{"formula": "F-terminated Si0.5Ge0.5(100)-(2×1) with one F per dimer atom", "case": "etch step (*Ge)(*Si)GeF2 + HF(g) → (*Si)GeF3 + *GeH (HF breaking the Ge-Ge back bond; once the site has reacted with 1 F2), at the Ge that starts bonded to F at 1.72, F at 1.78, Si at 2.40 and Ge at 2.43 Å, whose 2.43 Å bond breaks, 1.22 nm² cell", "xc": "HSE06-D3(BJ)//r²SCAN+rVV10 with a ωB97M-V cluster correction", "remark": "r2SCAN+rVV10 missed its lab check on barriers; one random arrangement of the alloy", "barrier height ΔE‡ above the adsorbed pre-reaction complex [eV]": 2.22, "energy of the transition state with respect to the infinitely separated reactants [eV]": 1.75, "E_a,rev [eV]": 1.68}
{"formula": "amorphous In-Ga-Zn-O (In:Ga:Zn = 3:2:1)", "case": "In atom (bonded to 5 O; 2.55 Å from the defect) at an O vacancy (charge +2; the missing O was bonded to 2 In, 1 Ga and 1 Zn; nearest metals In at 2.4 Å, In at 2.5 Å, Ga at 2.6 Å, Zn at 2.9 Å and Zn at 3.0 Å)", "xc": "r2SCAN", "remark": "not checked against measurements; a learned potential made the glass; without the cell's charged background, about 0.2 eV higher per unit of positive charge; with the core hole its sign may differ", "initial-state In 1s core-level shift (CLS) from the mean In binding energy in the defect-free film [eV]": -0.02, "change in the atom's initial-state In 1s binding energy on introducing the defect [eV]": 0.04}
{"formula": "diffusion of the pair of substitutional Cl and a vacancy on Si sites along the coherent interface of C54 TiSi2(001) with O-terminated α-quartz SiO2(0001)", "case": "matched at 1:1 surface cells, rotated by 0.1°, SiO2 strained by -2.9% and -3.4%, with a the shortest axis and c the longest", "xc": "RPBE", "remark": "the same calculation in r2SCAN missed its lab check; an idealized interface", "E_seg relative to the same defect in bulk TiSi2 (negative = bound) [eV]": -3.62}
{"formula": "tetragonal ordered Ge0.25Si0.75", "sg": "P-4m2", "case": "Ce on the Ge site, an ordered alloy", "xc": "HSE06", "shortest Ce–Si separation, defect charge +1 [angstrom]": 2.74, "Ce off-site displacement, q = +1 [angstrom]": 1.01, "shortest Ce–Si separation, defect charge 0 [angstrom]": 2.78, "Ce off-site displacement, q = 0 [angstrom]": 1.03, "shortest Ce–Si separation, defect charge -1 [angstrom]": 2.80, "Ce off-site displacement, q = -1 [angstrom]": 1.02}